First-principles data

When scheelite-type HfSiO4 (space group I41/a) is calculated with r2SCAN meta-GGA, the rms displacement at 298 K (Hf, c) is 0.049 Å, the rms displacement at 298 K (Hf, perpendicular to c) is 0.050 Å, the rms displacement at 298 K (Si, c) is 0.057 Å, the rms displacement at 298 K (Si, perpendicular to c) is 0.049 Å, the rms displacement at 298 K (O, c) is 0.065 Å and the rms displacement at 298 K (O, perpendicular to c) is 0.063 Å.

When Mn3Sb4N4H10O2S8 (space group P-1, no. 2) is calculated with r²SCAN+rVV10, the rms displacement at 298 K (Mn, a) is 0.144 Å, the rms displacement at 298 K (Mn, b) is 0.108 Å, the rms displacement at 298 K (Mn, c) is 0.126 Å, the rms displacement at 298 K (Sb, a) is 0.123 Å, the rms displacement at 298 K (Sb, b) is 0.120 Å and the rms displacement at 298 K (Sb, c) is 0.123 Å.